We ran EAM (force field) on FePtNi2 (P2/m) and found that its frequency of the lowest Γ-point optical mode (negative values denote imaginary frequencies) is 91.91 cm⁻¹. We ran HSE06@PBE on a nanosheet of GaTe (-1.2% in-plane biaxial strain) and found that its computed min. direct gap is 2.878 eV. We ran PBE on TiN (P6₃/mmc) and found that its average DOS within approximately ±0.2 eV of the Fermi level is 0.373 states/eV per atom. We ran PBEsol on rutile NiF₂ (P4₂/mnm) (under biaxial strain of +1.6% in the (001) plane, other dimensions fixed) and found that its frequency of the lowest Γ-point optical mode (negative values denote imaginary frequencies) is 89.65 cm⁻¹. We ran PBE on CuBiBr₄ (Cmmm) and found that its E_form is -0.61 eV per atom. We ran PBEsol on Pb₃ZrNb₂O₉ (Cmmm) ((001)-plane biaxial strain: +2.4%) and found that its volume per atom is 14.0 Å^3/atom. We ran AM05 on BaMn₂As₂ (I4/mmm) ((001)-layered antiferromagnetic order) and found that its magnetic moment per atom is 0.00 Bohr magnetons per atom. When Ta₂IrCo₅ (Amm2) is calculated with MACE-MPA-0 (machine-learned potential), the VRH shear modulus G is 105.0 GPa, the Hill-averaged Young's modulus is 277.3 GPa, the polycrystalline Poisson's ratio ν (Hill average) is 0.321, the polycrystalline longitudinal sound velocity is 5.366 km s⁻¹, the isotropic aggregate VS is 2.756 km s⁻¹ and the Debye temperature from elastic wave velocities is 393.4 K. We ran PBEsol on NiFe (R-3m) (uniaxially strained by +1% along [0001], zero transverse strain) and found that its average DOS within approximately ±0.2 eV of the Fermi level is 0.887 states/eV per atom, its mean Fermi velocity ⟨vF⟩ is 3.567 10⁵ m/s, its spin polarization around the Fermi energy is -48.86 %, its largest local spin magnetic moment μ_spin is 2.447 μ_B, its E(ε) − E(0) is 1.170 meV atom⁻¹ and its longitudinal stress in uniaxial tension (+) or compression (−) is 4.072 GPa. When unstrained Fe0.5Ni0.5 (alloy, Fm-3m) is measured, the ordered moment is 2.54 μB (single crystal, for Fe, 300 K, disordered, neutron scattering). When CoNi₃Si₄ (Pm) ((010)-plane biaxial strain: +3%) is calculated with GFN1-xTB (tight binding), the E(ε) − E(0) is 7.985 meV atom⁻¹ and the ⟨σ∥⟩ (tension positive) is 3.272 GPa. When a nanosheet of SnPb₃S₂Se₂ is calculated with GLLB-SC, the computed Eg is 2.56 eV. We ran PBEsol on ZnSiO₃ (R3c) and found that its ρ is 5.567 g/cm3, its mean nearest-neighbor separation is 1.823 Å, its unit-cell parameter a is 4.858 Å, its cell length c is 12.39 Å and its average nearest-neighbor distance at the 6-coordinate Si site is 1.809 Å. In experiments on ZnSiO3 (ilmenite, R-3), the density is 5.253 g/cm³ (X-ray density, powder X-ray diffraction). We ran HSE06@PBE on ordered Sn₀.₅Si₀.₅O₂ (Cmmm) and found that its computed min. direct gap is 4.320 eV. When ScInGa₂O₆ (R3) ((0001)-plane biaxial strain: -1.5%) is calculated with PBEsol, the volume per atom is 10.7 Å^3/atom. When GeHfCSn (R3m) (at p = 2 GPa) is calculated with PBE, the average DOS within approximately ±0.2 eV of the Fermi level is 0.391 states/eV per atom and the mean Fermi velocity ⟨vF⟩ is 7.253 10⁵ m/s. We ran r²SCAN on a nanosheet of PbSe (+2.4% in-plane biaxial strain) and found that its average electron effective mass is 0.15 m₀.